Mn2IrBa3O9 in R3m, (0001)-plane biaxial strain: -3% by MACE-MPA-0 (machine-learned potential) → volume per atom 14 Å³/atom
V2Sn2S7Se in P3m1 by PBE+D3(BJ) → volume per atom 20 Å³/atom